Compound & Space group & Case & Functional & Result & lab value \\
\hline
anatase-type SnO$_2$ & I4$_1$/amd, tetragonal & under biaxial strain of +1.2% in the (001) plane & HSE06@PBE & computed electronic band gap 3.2 eV & unstrained SnO2 (tetragonal, P42/mnm): band gap = 3.6 eV \\
Li$_3$MnGe$_4$ & P-1, triclinic & - & PBE & magnetic moment per atom 0.0 μ_B/atom & - \\
K$_3$TaNb$_2$O$_9$ & Cmmm, orthorhombic & under biaxial strain of +1.6% in the (001) plane & PBEsol & lattice parameter along the a axis 5.729 Å; lattice parameter b 17.19 Å; lattice parameter c 3.965 Å; mass density 5.341 g/cm^3; ⟨d$_{NN}$⟩ 2.170 Å; shortest Nb–neighbor distance in the first coordination shell 1.983 Å & - \\
ZnSiO3 & C2/m & +3% uniaxial strain along [010] & LDA & energy relative to the unstrained structure 7.917 meV/atom; uniaxial stress (+ tensile, − compressive) 8.989 GPa & - \\